crystal; space group; functional; result
Rb3GdI6; P2_1/c; DFT (PBE); cell volume per atom 51.1 A^3/atom
Li6Sb; Immm; DFT (PBE); ΔHf -0.26 eV atom⁻¹